DFT results

r²SCAN+rVV10 predicts that C₁₂H₁₄F₃NO₄SSn [P1̄] has an electric field gradient V_zz at S of -2.56 ×10²¹ V/m², a sulfur electric field gradient (EFG) asymmetry parameter of 0.58, a S quadrupolar coupling magnitude of 4.30 MHz and a highest nuclear quadrupole resonance frequency of sulfur of 2.27 MHz.

r²SCAN predicts that Nb2CuC [P63/mmc] has an electric field gradient V_zz at Nb of 4.73 ×10²¹ V/m², a niobium electric field gradient (EFG) asymmetry parameter of 0.00, a Nb quadrupolar coupling magnitude of 36.6 MHz, a highest nuclear quadrupole resonance frequency of niobium of 6.11 MHz, an electric field gradient V_zz at Cu of -6.30 ×10²¹ V/m² and a copper electric field gradient (EFG) asymmetry parameter of 0.00.

r²SCAN gives CrFe₂Zn [Cmm2] an electric field gradient V_zz at Cr of -2.83 ×10²¹ V/m², a chromium electric field gradient (EFG) asymmetry parameter of 0.80, a Cr quadrupolar coupling magnitude of 10.3 MHz, a highest nuclear quadrupole resonance frequency of chromium of 5.66 MHz, an electric field gradient V_zz at Zn of -3.54 ×10²¹ V/m² and a zinc electric field gradient (EFG) asymmetry parameter of 0.42.

r²SCAN predicts that CaMg₄Pd₁₅ [P4/mmm] has an electric field gradient V_zz at Ca of -0.10 ×10²¹ V/m², a calcium electric field gradient (EFG) asymmetry parameter of 0.00, a Ca quadrupolar coupling magnitude of 0.099 MHz and a highest nuclear quadrupole resonance frequency of calcium of 0.021 MHz.

r²SCAN gives YCo₄Sb₂ [P4₂/mnm] an electric field gradient V_zz at Y of 2.82 ×10²¹ V/m², an yttrium electric field gradient (EFG) asymmetry parameter of 0.47, an electric field gradient V_zz at Co of 2.49 ×10²¹ V/m², a cobalt electric field gradient (EFG) asymmetry parameter of 0.55, a Co quadrupolar coupling magnitude of 25.3 MHz and a highest nuclear quadrupole resonance frequency of cobalt of 5.24 MHz.

r²SCAN+U predicts that Li₃FeSiO₅ [Pna2₁] has an electric field gradient V_zz at Fe of -3.26 ×10²¹ V/m², an iron electric field gradient (EFG) asymmetry parameter of 0.64, an electric field gradient V_zz at Si of -3.35 ×10²¹ V/m² and a silicon electric field gradient (EFG) asymmetry parameter of 0.83.

r²SCAN predicts that SrHfTeO₆ [P3̄1c] has an electric field gradient V_zz at Sr of -1.95 ×10²¹ V/m², a strontium electric field gradient (EFG) asymmetry parameter of 0.00, a Sr quadrupolar coupling magnitude of 14.4 MHz, a highest nuclear quadrupole resonance frequency of strontium of 2.40 MHz, an electric field gradient V_zz at Hf of 19.3 ×10²¹ V/m² and a hafnium electric field gradient (EFG) asymmetry parameter of 0.00.

r²SCAN gives Zr₈C₂O [C2/m] an electric field gradient V_zz at C of 1.48 ×10²¹ V/m², a carbon electric field gradient (EFG) asymmetry parameter of 0.22, an electric field gradient V_zz at O of -1.60 ×10²¹ V/m², an oxygen electric field gradient (EFG) asymmetry parameter of 0.14, an O quadrupolar coupling magnitude of 0.988 MHz and a highest nuclear quadrupole resonance frequency of oxygen of 0.295 MHz.

r²SCAN gives MnFe₂SnN [P4/mmm] an electric field gradient V_zz at Sn of 5.68 ×10²¹ V/m², a tin electric field gradient (EFG) asymmetry parameter of 0.00, an electric field gradient V_zz at N of 0.37 ×10²¹ V/m², a nitrogen electric field gradient (EFG) asymmetry parameter of 0.00, a N quadrupolar coupling magnitude of 0.184 MHz and a highest nuclear quadrupole resonance frequency of nitrogen of 0.138 MHz.

r²SCAN+rVV10 gives Sr2IrSi [R3m] an electric field gradient V_zz at Si of 4.56 ×10²¹ V/m² and a silicon electric field gradient (EFG) asymmetry parameter of 0.00.

r²SCAN gives CrMnCo₂ [P4/mmm] an electric field gradient V_zz at Cr of -2.23 ×10²¹ V/m², a chromium electric field gradient (EFG) asymmetry parameter of 0.00, a Cr quadrupolar coupling magnitude of 8.08 MHz, a highest nuclear quadrupole resonance frequency of chromium of 4.04 MHz, an electric field gradient V_zz at Mn of -3.03 ×10²¹ V/m² and a manganese electric field gradient (EFG) asymmetry parameter of 0.00.

r²SCAN predicts that Ti₂AuSn [I4/mmm] has an electric field gradient V_zz at Ti of 0.39 ×10²¹ V/m², a titanium electric field gradient (EFG) asymmetry parameter of 0.00, a Ti quadrupolar coupling magnitude of 2.35 MHz, a highest nuclear quadrupole resonance frequency of titanium of 0.504 MHz, an electric field gradient V_zz at Sn of -18.5 ×10²¹ V/m² and a tin electric field gradient (EFG) asymmetry parameter of 0.00.

r²SCAN gives Ba₃Rh₄Ge₄ [I4̄3m] an electric field gradient V_zz at Ge of -7.74 ×10²¹ V/m², a germanium electric field gradient (EFG) asymmetry parameter of 0.00, a Ge quadrupolar coupling magnitude of 36.7 MHz and a highest nuclear quadrupole resonance frequency of germanium of 6.11 MHz.

r²SCAN+U+rVV10 predicts that Ni(AsF₆)₂ [P1̄] has an electric field gradient V_zz at Ni of -0.43 ×10²¹ V/m², a nickel electric field gradient (EFG) asymmetry parameter of 0.93, a Ni quadrupolar coupling magnitude of 1.67 MHz, a highest nuclear quadrupole resonance frequency of nickel of 0.947 MHz, an electric field gradient V_zz at As of 3.54 ×10²¹ V/m² and an arsenic electric field gradient (EFG) asymmetry parameter of 0.17.

r²SCAN gives Ba₃AgSb₂O₉ [P3̄m1] an electric field gradient V_zz at Ag of -0.98 ×10²¹ V/m², a silver electric field gradient (EFG) asymmetry parameter of 0.00, an electric field gradient V_zz at Sb of 4.58 ×10²¹ V/m², an antimony electric field gradient (EFG) asymmetry parameter of 0.00, a Sb quadrupolar coupling magnitude of 60.2 MHz and a highest nuclear quadrupole resonance frequency of antimony of 18.1 MHz.

r²SCAN predicts that Fe3Te4 [R-3] has an electric field gradient V_zz at Fe of -5.12 ×10²¹ V/m² and an iron electric field gradient (EFG) asymmetry parameter of 0.28.

r²SCAN gives YPd14Sb [P4/mmm] an electric field gradient V_zz at Y of -1.74 ×10²¹ V/m², an yttrium electric field gradient (EFG) asymmetry parameter of 0.00, an electric field gradient V_zz at Sb of -2.91 ×10²¹ V/m², an antimony electric field gradient (EFG) asymmetry parameter of 0.00, a Sb quadrupolar coupling magnitude of 38.1 MHz and a highest nuclear quadrupole resonance frequency of antimony of 11.4 MHz.

r²SCAN gives La3Au2N [Cmcm] an electric field gradient V_zz at N of -0.31 ×10²¹ V/m², a nitrogen electric field gradient (EFG) asymmetry parameter of 0.85, a N quadrupolar coupling magnitude of 0.153 MHz and a highest nuclear quadrupole resonance frequency of nitrogen of 0.147 MHz.

r²SCAN gives Ac2BiHO [I-4m2] an electric field gradient V_zz at Ac of -30.7 ×10²¹ V/m², an actinium electric field gradient (EFG) asymmetry parameter of 0.01, an electric field gradient V_zz at Bi of 13.0 ×10²¹ V/m², a bismuth electric field gradient (EFG) asymmetry parameter of 0.00, a Bi quadrupolar coupling magnitude of 133 MHz and a highest nuclear quadrupole resonance frequency of bismuth of 22.2 MHz.

r²SCAN gives LiGaGeO₄ [R3̄] an electric field gradient V_zz at Li of 0.125 ×10²¹ V/m², a lithium electric field gradient (EFG) asymmetry parameter of 0.57, a Li quadrupolar coupling magnitude of 0.121 MHz, a highest nuclear quadrupole resonance frequency of lithium of 0.064 MHz, an electric field gradient V_zz at Ga of -5.31 ×10²¹ V/m² and a gallium electric field gradient (EFG) asymmetry parameter of 0.83.

r²SCAN+rVV10 gives Pb(H2SO4)(HSO4)2 [P-1] an electric field gradient V_zz at Pb of -4.68 ×10²¹ V/m² and a lead electric field gradient (EFG) asymmetry parameter of 0.60.

r²SCAN+rVV10 predicts that Cs₃LaPu₂Se₆ [C2/m] has an electric field gradient V_zz at La of 5.56 ×10²¹ V/m², a lanthanum electric field gradient (EFG) asymmetry parameter of 0.04, a La quadrupolar coupling magnitude of 27.7 MHz and a highest nuclear quadrupole resonance frequency of lanthanum of 5.93 MHz.

r²SCAN gives ordered GaSb₀.₅P₀.₅ [I4̄2d] an electric field gradient V_zz at Ga of -1.53 ×10²¹ V/m², a gallium electric field gradient (EFG) asymmetry parameter of 0.50, a Ga quadrupolar coupling magnitude of 6.32 MHz, a highest nuclear quadrupole resonance frequency of gallium of 3.29 MHz, an electric field gradient V_zz at Sb of -1.25 ×10²¹ V/m² and an antimony electric field gradient (EFG) asymmetry parameter of 0.00.

r²SCAN gives Mg₂PtIn₈ [P4/mmm] an electric field gradient V_zz at Mg of 0.50 ×10²¹ V/m², a magnesium electric field gradient (EFG) asymmetry parameter of 0.00, a Mg quadrupolar coupling magnitude of 2.38 MHz and a highest nuclear quadrupole resonance frequency of magnesium of 0.715 MHz.

r²SCAN+rVV10 gives Ba₂MgAu₃Bi₄ [P4̄m2] an electric field gradient V_zz at Ba of 2.91 ×10²¹ V/m², a barium electric field gradient (EFG) asymmetry parameter of 0.07, a Ba quadrupolar coupling magnitude of 16.6 MHz, a highest nuclear quadrupole resonance frequency of barium of 8.32 MHz, an electric field gradient V_zz at Mg of -0.63 ×10²¹ V/m² and a magnesium electric field gradient (EFG) asymmetry parameter of 0.00.

r²SCAN predicts that CsNaThF₆ [P3̄] has an electric field gradient V_zz at Cs of -3.97 ×10²¹ V/m², a cesium electric field gradient (EFG) asymmetry parameter of 0.00, a Cs quadrupolar coupling magnitude of 0.329 MHz, a highest nuclear quadrupole resonance frequency of cesium of 0.070 MHz, an electric field gradient V_zz at Na of 1.59 ×10²¹ V/m² and a sodium electric field gradient (EFG) asymmetry parameter of 0.00.

r²SCAN predicts that Sc₄ZnC₂S [P6̄m2] has an electric field gradient V_zz at S of 2.46 ×10²¹ V/m², a sulfur electric field gradient (EFG) asymmetry parameter of 0.00, a S quadrupolar coupling magnitude of 4.12 MHz and a highest nuclear quadrupole resonance frequency of sulfur of 2.06 MHz.

r²SCAN predicts that Sc₃NiAl₃Sn₂ [P6̄2m] has an electric field gradient V_zz at Sc of 0.27 ×10²¹ V/m², a scandium electric field gradient (EFG) asymmetry parameter of 0.89, a Sc quadrupolar coupling magnitude of 1.44 MHz, a highest nuclear quadrupole resonance frequency of scandium of 0.283 MHz, an electric field gradient V_zz at Ni of 0.20 ×10²¹ V/m² and a nickel electric field gradient (EFG) asymmetry parameter of 0.00.

r²SCAN gives ordered Ba₀.₅Sr₀.₂₅Ca₀.₂₅O [P2/m] an electric field gradient V_zz at Sr of 4.72 ×10²¹ V/m², a strontium electric field gradient (EFG) asymmetry parameter of 0.39, a Sr quadrupolar coupling magnitude of 34.8 MHz, a highest nuclear quadrupole resonance frequency of strontium of 5.73 MHz, an electric field gradient V_zz at Ca of 1.32 ×10²¹ V/m² and a calcium electric field gradient (EFG) asymmetry parameter of 0.08.

r²SCAN predicts that IrPd₂Al₃ [P4/mmm] has an electric field gradient V_zz at Pd of 2.13 ×10²¹ V/m², a palladium electric field gradient (EFG) asymmetry parameter of 0.00, a Pd quadrupolar coupling magnitude of 34.0 MHz and a highest nuclear quadrupole resonance frequency of palladium of 10.2 MHz.

r²SCAN predicts that AcZnAsO [P4/nmm] has an electric field gradient V_zz at Ac of 18.4 ×10²¹ V/m², an actinium electric field gradient (EFG) asymmetry parameter of 0.00, an electric field gradient V_zz at Zn of -0.53 ×10²¹ V/m², a zinc electric field gradient (EFG) asymmetry parameter of 0.00, a Zn quadrupolar coupling magnitude of 1.57 MHz and a highest nuclear quadrupole resonance frequency of zinc of 0.472 MHz.

r²SCAN gives SrCa4Au2 [P21/m] an electric field gradient V_zz at Sr of 2.71 ×10²¹ V/m², a strontium electric field gradient (EFG) asymmetry parameter of 0.64, a Sr quadrupolar coupling magnitude of 20.0 MHz and a highest nuclear quadrupole resonance frequency of strontium of 3.22 MHz.